Simulation summary

We ran DFT-r2SCAN on strontium metaniobate (SrNb2O6) (No. 60) (with the lattice vectors of CaNb2O6) (remark: doubtful) and found that its hole mass (harmonic mean over directions) is 2.288 m_e.
When CsHg2GaTe4 (No. 23) is calculated with TM, the hole mass (harmonic mean over directions) is 0.739 m_e.
When C4H16Cl6N2Pt (No. 71) (uniaxial strain ε = -2.4% along [100]) is calculated with mBEEF (remark: doubtful), the hole mass (harmonic mean over directions) is 5.100 m_e.
We ran DFT (LDA) on Si3Ge7 (I-4m2) and found that its hole mass (harmonic mean over directions) is 0.093 m_e.
When Cu2MnHfS4 (No. 42) is calculated with PBEsol+U (remark: doubtful), the hole mass (harmonic mean over directions) is 1.224 m_e.
We ran DFT-r2SCAN on ScSeCl (No. 59) and found that its hole mass (harmonic mean over directions) is 0.569 m_e.
When C14H8O2 (No. 14) (under 0.5 GPa pressure) is calculated with HSE06+D3 (remark: doubtful), the hole mass (harmonic mean over directions) is 2.602 m_e.
When SrCaSe4 (No. 125) is calculated with DFT (LDA) (remark: doubtful: the gap is so narrow that the bands may be inverted), the hole mass (harmonic mean over directions) is 0.380 m_e.
When Rb2SrCaAsP (No. 6) (+3% [100] uniaxial strain, lateral dimensions fixed) is calculated with DFT-PBEsol, the hole mass (harmonic mean over directions) is 1.058 m_e, the energy relative to the unstrained cell is 3.201 meV/atom and the uniaxial stress, positive in tension is 0.995 GPa.
When PbMgS2 (No. 156) (under 2 GPa pressure) is calculated with DFT (LDA), the hole mass (harmonic mean over directions) is 0.598 m_e.
We ran TPSS on In3ScO6 (No. 148) and found that its hole mass (harmonic mean over directions) is 2.117 m_e.
We ran DFT (LDA) on CsBaP (No. 216) and found that its hole mass (harmonic mean over directions) is 0.791 m_e, its shear modulus (Hill average) is 6.33 GPa, its Young's modulus (Hill average) is 17.52 GPa, its elastic constant C11 is 43.12 GPa and its elastic constant C12 is 15.83 GPa.
When C5H3BrN2O2 (No. 1) (under 4 GPa pressure) is calculated with rVV10 (remark: doubtful), the hole mass (harmonic mean over directions) is 1.527 m_e.
When FeNb2S6 (No. 8) (uniaxial strain ε = +0.8% along [010]) is calculated with r²SCAN+rVV10 (remark: doubtful), the hole mass (harmonic mean over directions) is 2.360 m_e.
We ran DFT-r2SCAN on Cd6S5Te (No. 146) (uniaxial strain ε = +1% along [1-100]) and found that its hole mass (harmonic mean over directions) is 0.420 m_e, its energy relative to the unstrained cell is 0.327 meV/atom and its uniaxial stress, positive in tension is 0.457 GPa.
When Cu2SO3 (No. 14) (biaxially strained by -0.8% in the (010) plane) is calculated with DFT-PBEsol (remark: doubtful), the hole mass (harmonic mean over directions) is 4.206 m_e.
When Cs4Ca2Cl4IBr3 (No. 38) (uniaxial strain ε = -1% along [010]) is calculated with DFT-r2SCAN (remark: doubtful), the hole mass (harmonic mean over directions) is 2.079 m_e.
We ran DFT (LDA) on RbCN (No. 59) and found that its hole mass (harmonic mean over directions) is 2.830 m_e, its shear modulus (Hill average) is 5.03 GPa, its Young's modulus (Hill average) is 13.91 GPa, its Poisson's ratio (Hill average) is 0.382 and its longitudinal speed of sound in a polycrystal is 3.169 km/s.
When CdSbS2Cl (No. 12) is calculated with DFT-PBEsol, the hole mass (harmonic mean over directions) is 0.905 m_e, the shear modulus (Hill average) is 20.24 GPa, the Young's modulus (Hill average) is 51.50 GPa, the Poisson's ratio (Hill average) is 0.273 and the longitudinal speed of sound in a polycrystal is 3.667 km/s.
When orthorhombic tridymite (silicon dioxide) (No. 20) (uniaxial strain ε = +1% along [100]) is calculated with WC (remark: doubtful), the hole mass (harmonic mean over directions) is 2.485 m_e.
We ran DFT-PBEsol on Na2LaYS4 (No. 119) (remark: doubtful) and found that its hole mass (harmonic mean over directions) is 0.823 m_e.
We ran DFT-r2SCAN on HgBe3S3Se (No. 25) and found that its hole mass (harmonic mean over directions) is 0.496 m_e, its shear modulus (Hill average) is 43.01 GPa, its Young's modulus (Hill average) is 109.9 GPa, its Poisson's ratio (Hill average) is 0.277 and its longitudinal speed of sound in a polycrystal is 5.424 km/s.
When Mg3ZnSe2Te2 (No. 160) is calculated with DFT-r2SCAN, the hole mass (harmonic mean over directions) is 0.399 m_e.
We ran DFT-PBEsol on SrNa2S2 (No. 164) (remark: doubtful) and found that its hole mass (harmonic mean over directions) is 1.610 m_e.
When Au2AsPS8 (No. 81) is calculated with vdW-DF-cx, the hole mass (harmonic mean over directions) is 1.166 m_e.
When Cs2AuBi (Cmcm) (-3% biaxial strain in the (100) plane) is calculated with DFT-r2SCAN, the hole mass (harmonic mean over directions) is 1.453 m_e, the energy relative to the unstrained cell is 8.479 meV/atom and the mean in-plane stress, positive in tension is -1.008 GPa.
When Li2CdSiSe4 (No. 121) is calculated with optB86b-vdW+U, the hole mass (harmonic mean over directions) is 1.293 m_e.
When K2SnAs2 (No. 72) (+1.6% [010] uniaxial strain, lateral dimensions fixed) is calculated with DFT-r2SCAN (remark: doubtful), the hole mass (harmonic mean over directions) is 1.446 m_e.
When scheelite-type lead(II) tungstate (No. 88) (uniaxial strain ε = +1% along [001]) is calculated with DFT-PBEsol, the hole mass (harmonic mean over directions) is 1.423 m_e, the energy relative to the unstrained cell is 0.213 meV/atom and the uniaxial stress, positive in tension is 0.641 GPa.
When CuCdGaS3 (No. 8) (ordered P1 structure with 57% unlike-atom pairs) is calculated with AM05, the hole mass (harmonic mean over directions) is 0.374 m_e.
When Na2AlH5 (P4/mmm) is calculated with r²SCAN+SOC, the hole mass (harmonic mean over directions) is 0.947 m_e.
When SrAgAsS4 (I-4) is calculated with DFT-PBEsol (remark: doubtful: it relaxed to a cell whose proportions differ from the given one's by over 8%), the hole mass (harmonic mean over directions) is 5.022 m_e.